| Formula | Space group | Case | Theory | Calculated band gap [eV] |
|---|---|---|---|---|
| MgLi2SiS2Se2 | #6 | Pm order with 50% unlike pairs | M06 | 4.30 |